Computed values

Task: estimate the r²SCAN result for beta-MgAgSb in P4/nmm.
Answer: nearest neighbours (Mg–Sb) 2.88 Å and nearest neighbours (Ag–Sb) 2.92 Å